Cd3Ta6O11 (P-3m1) by r2SCAN+rVV10 -> bulk modulus 193 GPa
Nb3Mo2Ru (Cmmm) by r2SCAN -> bulk modulus 234 GPa
Sc2IrGa8 (P4/mmm) by r2SCAN+rVV10 -> bulk modulus 100 GPa
Ti2CS (P63/mmc) by r2SCAN -> bulk modulus 189 GPa [expt.: bulk modulus 140 GPa (hexagonal MAX phase, polycrystal, 298 K, sound velocities)]